DFT results

We ran DFT (r2SCAN) on Be2Zn4S2TeSe3 (C2) and found that its directionally averaged hole effective mass (harmonic mean) is 0.359 mₑ.
When monoclinic Sc2Br4ICl (Cm) is calculated with sX-LDA, the directionally averaged hole effective mass (harmonic mean) is 1.284 mₑ.
When TiSi3C4 (Amm2) is calculated with WC (remark: doubtful), the directionally averaged hole effective mass (harmonic mean) is 1.451 mₑ.
When tetragonal strontium magnesium fluoride (SrMgF4) (I4_1/a) is calculated with vdW-DF2 (remark: doubtful), the directionally averaged hole effective mass (harmonic mean) is 3.916 mₑ.
When Sr2IrH5 (I4mm) is calculated with DFT (r2SCAN), the directionally averaged hole effective mass (harmonic mean) is 1.122 mₑ.
We ran HLE17 on monoclinic BaSrZnAsSb (Pm) and found that its directionally averaged hole effective mass (harmonic mean) is 0.243 mₑ.
We ran hybrid DFT (HSE06) on triclinic cesium rubidium thallium bromide (CsRb3TlBr5) (P1) (remark: doubtful) and found that its directionally averaged hole effective mass (harmonic mean) is 1.389 mₑ.
We ran LMBJ on monoclinic BaAs2Bi (C2/m) and found that its directionally averaged hole effective mass (harmonic mean) is 0.838 mₑ.
We ran DFT (r2SCAN) on monoclinic Cu2CdTiSTe3 (Cm) and found that its directionally averaged hole effective mass (harmonic mean) is 0.477 mₑ.
We ran DFT (r2SCAN) on rhombohedral sodium gallium indium chloride (NaGaIn2Cl6) (R-3) (remark: doubtful) and found that its directionally averaged hole effective mass (harmonic mean) is 1.300 mₑ.
We ran DFT (r2SCAN) on Sr3Sn2O7 (Cmmm) and found that its directionally averaged hole effective mass (harmonic mean) is 1.079 mₑ.
When rhombohedral rhodium scandium aluminum sulfide (RhScAl2S6) (R-3) is calculated with DFT (PBEsol), the directionally averaged hole effective mass (harmonic mean) is 1.421 mₑ, the arithmetic mean of the Voigt and Reuss shear moduli is 47.59 GPa, the Young's modulus E in the Hill approximation is 119.3 GPa, the second-order elastic constant C11 is 148.7 GPa, the second-order elastic constant C12 is 50.40 GPa and the second-order elastic constant C13 is 53.42 GPa.
We ran r²SCAN+D3(BJ)-ATM on tetragonal magnesium lithium titanium selenide (MgLi2TiSe4) (I-4) and found that its directionally averaged hole effective mass (harmonic mean) is 1.223 mₑ.
We ran DFT (r2SCAN) on orthorhombic SrYAuSTe2 (Cmcm) and found that its directionally averaged hole effective mass (harmonic mean) is 0.297 mₑ.
When monoclinic Li2Ga2Se3S (C2) is calculated with rev-vdW-DF2, the directionally averaged hole effective mass (harmonic mean) is 0.464 mₑ and the mixing energy relative to LiGaS2 and LiGaSe2 in the I-42d structure is 2.630 meV per atom.
When monoclinic potassium palladium sulfide (K2PdS3) (C2/m) is calculated with BLYP (remark: doubtful), the directionally averaged hole effective mass (harmonic mean) is 1.316 mₑ.
When monoclinic magnesium hafnium zirconium nitride (Mg2HfZrN4) (P2/m) is calculated with DFT (PBEsol), the directionally averaged hole effective mass (harmonic mean) is 0.463 mₑ, the arithmetic mean of the Voigt and Reuss shear moduli is 135.0 GPa, the Young's modulus E in the Hill approximation is 327.4 GPa, the isotropic Poisson ratio (VRH) is 0.213, the longitudinal sound velocity vl (polycrystalline) is 7.306 km s⁻¹ and the shear sound speed (polycrystalline) is 4.414 km s⁻¹.
When Cu3AgSi2Se6 (P1) is calculated with DFT (PBEsol), the directionally averaged hole effective mass (harmonic mean) is 0.652 mₑ, the arithmetic mean of the Voigt and Reuss shear moduli is 25.85 GPa, the Young's modulus E in the Hill approximation is 69.11 GPa, the ω_max(Γ) of the simulation cell is 431.9 cm-1, the mixing energy relative to Cu2SiSe3 and Ag2SiSe3 in the Cmc21 structure is 5.240 meV per atom and the isotropic Poisson ratio (VRH) is 0.337.
When MgAl2Se4 (I-42m) is calculated with DFT (PBEsol) (remark: doubtful), the directionally averaged hole effective mass (harmonic mean) is 0.877 mₑ.
When trigonal PbB2O3F2 (P31m) is calculated with rVV10 (remark: doubtful), the directionally averaged hole effective mass (harmonic mean) is 1.945 mₑ.
When trigonal sodium lithium yttrium phosphide (NaLi2YP2) (P-3m1) is calculated with DFT (r2SCAN), the directionally averaged hole effective mass (harmonic mean) is 0.332 mₑ.
We ran DFT (LDA) on YPdAs (F-43m) and found that its directionally averaged hole effective mass (harmonic mean) is 0.118 mₑ, its arithmetic mean of the Voigt and Reuss shear moduli is 43.50 GPa, its Young's modulus E in the Hill approximation is 115.7 GPa, its second-order elastic constant C11 is 160.2 GPa and its second-order elastic constant C12 is 90.16 GPa.
We ran hybrid DFT (HSE06) on monoclinic CdSn2IBr5 (Cm) (remark: doubtful) and found that its directionally averaged hole effective mass (harmonic mean) is 1.036 mₑ.
We ran DFT (LDA) on rhombohedral LaHCl2 (R3m) (remark: doubtful) and found that its directionally averaged hole effective mass (harmonic mean) is 2.082 mₑ.